molybdenum mononitride (MoN) [P6_3/mmc], -0.8% uniaxial strain along [11-20]; PBE; mean density of states in a window of roughly ±0.2 eV centred on EF: 0.382 states/eV per atom
KFeSSe [Cc], +3.6% biaxial strain in the (001) plane; PBE (remark: not the ground state); mean density of states in a window of roughly ±0.2 eV centred on EF: 0.531 states/eV per atom; near-EF spin polarization: 51.59 %; maximum site-projected spin moment: 2.225 μ_B; ΔE vs. the undeformed cell: 5.550 meV atom⁻¹; average in-plane stress (σxx + σyy)/2 (tensile > 0): 0.884 GPa
B2 osmium monosilicide; r2SCAN (remark: doubtful); mean density of states in a window of roughly ±0.2 eV centred on EF: 0.129 states/eV per atom
PbAl2SnO6 [P-3m1], on the lattice of PbAl2GeO6; LDA; mean density of states in a window of roughly ±0.2 eV centred on EF: 0.098 states/eV per atom
rock-salt vanadium carbide [Fm-3m], at 20 GPa; MS2; mean density of states in a window of roughly ±0.2 eV centred on EF: 0.499 states/eV per atom; Fermi-surface average of vF: 5.162 10⁵ m/s
Ti2P2As3I3 [Cm]; PBE+D3(BJ); mean density of states in a window of roughly ±0.2 eV centred on EF: 0.415 states/eV per atom
RuNi [P3m1]; r2SCAN+rVV10; mean density of states in a window of roughly ±0.2 eV centred on EF: 1.197 states/eV per atom
TaSn2S3Se3 [P3m1], at 1.5 GPa; LDA; mean density of states in a window of roughly ±0.2 eV centred on EF: 0.224 states/eV per atom
hcp Ru [P63/mmc], at 6 GPa; r2SCAN; mean density of states in a window of roughly ±0.2 eV centred on EF: 0.756 states/eV per atom; Fermi-surface average of vF: 6.921 10⁵ m/s
Y2NiAlO6 [R-3], +1% biaxial strain in the (0001) plane; PBEsol; mean density of states in a window of roughly ±0.2 eV centred on EF: 0.342 states/eV per atom; near-EF spin polarization: 100 %; maximum site-projected spin moment: 0.746 μ_B; ΔE vs. the undeformed cell: 2.448 meV atom⁻¹; average in-plane stress (σxx + σyy)/2 (tensile > 0): 4.085 GPa
GaAlSb2 [Cm], -2% biaxial strain in the (001) plane; r2SCAN+rVV10; mean density of states in a window of roughly ±0.2 eV centred on EF: 0.372 states/eV per atom
Mo2PSe2 [R-3m], on the lattice of Mo2PTe2; PBE+D3(BJ); mean density of states in a window of roughly ±0.2 eV centred on EF: 0.805 states/eV per atom; near-EF spin polarization: 38.63 %; maximum site-projected spin moment: 0.254 μ_B
β-tin silicon [I4_1/amd], +2% biaxial strain in the (001) plane; PBE; mean density of states in a window of roughly ±0.2 eV centred on EF: 0.369 states/eV per atom; Fermi-surface average of vF: 12.54 10⁵ m/s; ΔE vs. the undeformed cell: 7.077 meV atom⁻¹; average in-plane stress (σxx + σyy)/2 (tensile > 0): 3.662 GPa
Heusler Co2MnGa [Fm-3m]; rSCAN; mean density of states in a window of roughly ±0.2 eV centred on EF: 0.702 states/eV per atom; Fermi-surface average of vF: 2.364 10⁵ m/s; near-EF spin polarization: 10.37 %; maximum site-projected spin moment: 3.084 μ_B [observed: ordered moment 3 μB (L21, for Mn)]
MnPd2Sb [Fm-3m], on the lattice of MnCo2Sb; PW91; mean density of states in a window of roughly ±0.2 eV centred on EF: 0.404 states/eV per atom; Fermi-surface average of vF: 5.885 10⁵ m/s; near-EF spin polarization: -12.23 %; maximum site-projected spin moment: 3.592 μ_B
Co4HfZrSi4 [C2/m], +5.4% shear strain between [001] and [010]; PBEsol; mean density of states in a window of roughly ±0.2 eV centred on EF: 0.572 states/eV per atom
AgBiO2 [R-3m], on the lattice of NaBiO2; PBE; mean density of states in a window of roughly ±0.2 eV centred on EF: 0.054 states/eV per atom
WMoP2Br2 [P-6m2], on the lattice of WMoP2Cl2; PBE+D3(BJ); mean density of states in a window of roughly ±0.2 eV centred on EF: 0.763 states/eV per atom
GaVS4 [Cmmm], at 5 GPa; RPBE; mean density of states in a window of roughly ±0.2 eV centred on EF: 0.388 states/eV per atom
NaCl-type protactinium monocarbide; r2SCAN; mean density of states in a window of roughly ±0.2 eV centred on EF: 0.782 states/eV per atom; Fermi-surface average of vF: 4.641 10⁵ m/s
PdAu2Al2Sb [P-4m2], on the lattice of PdAu2In2Sb; LDA; mean density of states in a window of roughly ±0.2 eV centred on EF: 0.366 states/eV per atom
Ti3HfCP3 [R3m], -3% uniaxial strain along [0001]; PBEsol; mean density of states in a window of roughly ±0.2 eV centred on EF: 0.502 states/eV per atom
TaNb3As2P2 [Pmm2], -1.2% uniaxial strain along [001]; r2SCAN; mean density of states in a window of roughly ±0.2 eV centred on EF: 0.153 states/eV per atom; ΔE vs. the undeformed cell: 1.581 meV atom⁻¹; uniaxial stress (tension positive): -2.456 GPa
Li2NbSe2 [P-4m2], on the lattice of Li2CrSe2; r2SCAN; mean density of states in a window of roughly ±0.2 eV centred on EF: 0.965 states/eV per atom
LiMgH2 [P4/mmm], on the lattice of LiZnH2; WC; mean density of states in a window of roughly ±0.2 eV centred on EF: 0.205 states/eV per atom; Fermi-surface average of vF: 6.624 10⁵ m/s
L12 Nb3Si; PBEsol; mean density of states in a window of roughly ±0.2 eV centred on EF: 1.022 states/eV per atom; Fermi-surface average of vF: 3.348 10⁵ m/s
PbHgTe2 [R-3m]; PBE; mean density of states in a window of roughly ±0.2 eV centred on EF: 0.336 states/eV per atom; Fermi-surface average of vF: 6.807 10⁵ m/s; isotropic shear modulus μ (Hill approximation): 11.55 GPa; VRH Young's modulus: 31.71 GPa; C11: 57.05 GPa; C12: 35.32 GPa
tin antimonide (SnSb) [P6/mmm], at 1.5 GPa; PBEsol+D3(BJ)+SOC; mean density of states in a window of roughly ±0.2 eV centred on EF: 0.514 states/eV per atom; Fermi-surface average of vF: 13.16 10⁵ m/s
RuNbO4 [I-4m2]; r2SCAN; mean density of states in a window of roughly ±0.2 eV centred on EF: 0.340 states/eV per atom
zirconium diselenide (ZrSe2) [Fm-3m]; r2SCAN+D3(BJ); mean density of states in a window of roughly ±0.2 eV centred on EF: 0.375 states/eV per atom; Fermi-surface average of vF: 2.806 10⁵ m/s; E − E(P21/c): 254.6 meV atom⁻¹
PdAuSn4Sb4 [C222]; LAK; mean density of states in a window of roughly ±0.2 eV centred on EF: 0.445 states/eV per atom
HfZr2Se6 [P-3m1]; SCAN (remark: doubtful); mean density of states in a window of roughly ±0.2 eV centred on EF: 0.185 states/eV per atom